formula, method, remark, activation barrier from the adsorbed reactant [eV]
the reaction Mo(C2H5)I3* → MoI3* + C2H5* on Mo(110), r²SCAN+rVV10//rev-vdW-DF2, "the same calculation in rev-vdW-DF2 missed its lab check; the barrier may be too low, as DFT didn't follow the whole path", 0.32
CH3C(O)CHC(CH2)O(a) → CH2C(O)CHC(CH2)O(a) + H(a) on the Ru(10-11) facet, rev-vdW-DF2, this method missed its lab check, 0.26